As49Se51 glass / r2SCAN+rVV10 (remark: a learned potential made the glass) / density (d) 4.468 g/cm3 / Young's modulus E 17.0 GPa / average coordination number Z 2.49 / average bond length 2.439 Å / formation energy per atom -0.0184 eV/atom
amorphous Ti83Ta17 oxide / r2SCAN with HSE06's shift (remark: a learned potential made the glass) / computed Tauc bandgap Eg 3.98 eV / index of refraction at 633 nm 2.405
(HfO2)0.63(SiO2)0.37 glass / r2SCAN+rVV10 (remark: a learned potential made the glass) / density (d) 6.676 g/cm3 / Young's modulus E 110 GPa / average cation coordination 5.40 / average bond length 1.971 Å / formation energy per atom -3.40 eV/atom
Si84C16 glass (at.%, 2.512 g/cc) / r2SCAN+rVV10 (remark: a learned potential made the glass) / Young's modulus E 144 GPa / average bond length 2.219 Å / formation energy per atom 0.247 eV/atom / hydrostatic pressure P -0.47 GPa
(ZrO2)0.63(HfO2)0.37 glass / r2SCAN+rVV10 (remark: a learned potential made the glass) / density (d) 7.016 g/cm3 / Young's modulus E 142 GPa / average cation coordination 6.55 / average bond length 2.127 Å / formation energy per atom -3.68 eV/atom
47ZrO2·31TiO2·11HfO2·11MgO glass / r2SCAN+rVV10 (remark: a learned potential made the glass) / density (d) 5.351 g/cm3 / Young's modulus E 138 GPa / average cation coordination 6.18 / average bond length 2.072 Å / formation energy per atom -3.51 eV/atom
27.7Nb2O5·26.2Ta2O5·46.2ZrO2 glass / r2SCAN with HSE06's shift (remark: a learned potential made the glass) / computed Tauc bandgap Eg 4.30 eV / index of refraction at 633 nm 2.189
glassy Ni66Si27P7 / DFT (r2SCAN) (remark: a learned potential made the glass) / density (d) 7.248 g/cm3 / average coordination number Z 11.4 / average bond length 2.470 Å / formation energy per atom -0.416 eV/atom